When tetragonal Rh₄₀Be₁₉Si₂₁ (No. 123) is calculated with r²SCAN, the occupied Rh d-band center is -4.05 eV.